DFT results

BaPtSn₂ (space group R3̄m, rhombohedral) / r²SCAN+SOC / DOS within ~0.2 eV of EF 0.361 states/eV per atom / average Fermi velocity 6.814 10⁵ m/s
Pd3In (space group Pm-3m), +2% uniaxial strain along [001] / optB88-vdW / DOS within ~0.2 eV of EF 0.841 states/eV per atom / average Fermi velocity 3.430 10⁵ m/s / strain energy Es 0.868 meV per atom / uniaxial stress (tension positive) 1.008 GPa
Hf₂MoN₃ (space group Immm, orthorhombic) / DFT (PBEsol) / DOS within ~0.2 eV of EF 0.366 states/eV per atom / Voigt–Reuss–Hill shear modulus 115.4 GPa / Hill Young's modulus EH 306.8 GPa / Poisson's ratio (Hill) 0.330 / longitudinal wave speed cL in a polycrystal 6.019 km/s / polycrystalline transverse sound velocity 3.034 km/s
Mg₃Ir₂RhGa₃ (space group P6̄2m, hexagonal) / vdW-DF-cx / DOS within ~0.2 eV of EF 0.378 states/eV per atom
MnO (space group P63mc) / r2SCAN meta-GGA (remark: not the ground state) / DOS within ~0.2 eV of EF 0.056 states/eV per atom / spin polarization P close to the Fermi level 100 % / max. atomic spin moment ms 4.254 μB; vs observed: MnO (Fm-3m): ordered moment 4.79 μB (for Mn)
CaScCu₂Ge₂ (space group P3̄m1, trigonal) / r2SCAN meta-GGA / DOS within ~0.2 eV of EF 0.400 states/eV per atom
Ta₃Ni (space group Pm3̄n, cubic), in the Ta₃Pd lattice / WC / DOS within ~0.2 eV of EF 1.024 states/eV per atom / max. atomic spin moment ms 0.000 μB
rocksalt ZnTe / MS2 / DOS within ~0.2 eV of EF 0.488 states/eV per atom / average Fermi velocity 6.859 10⁵ m/s
LuNi₂B₂C (space group I4/mmm, tetragonal) / AM05 / DOS within ~0.2 eV of EF 0.508 states/eV per atom
MoP₂ (space group Fd3̄m, cubic) / HSE06 hybrid DFT / DOS within ~0.2 eV of EF 0.539 states/eV per atom / elastic stiffness constant C11 55.14 GPa / elastic stiffness constant C12 51.57 GPa / elastic stiffness constant C44 -5.54 GPa
HfMoPtS₆ (space group P3m1, trigonal) / r²SCAN+rVV10+SOC / DOS within ~0.2 eV of EF 0.166 states/eV per atom
YHfCu₄ (space group P4/mmm, tetragonal) / rev-vdW-DF2 / DOS within ~0.2 eV of EF 0.460 states/eV per atom